compound  space group  method  volume [Å³ per atom]
LiFeSnPbO6  R3, No. 146  SevenNet-0 (machine-learned potential)  12
V3Mo3Sb2  R32  DFT (r2SCAN)  16
CaLaIrZn  C2, No. 5  DFT (r2SCAN)  25
Mo2S2SeTe  C2/m, No. 12  r2SCAN+D3(BJ)  21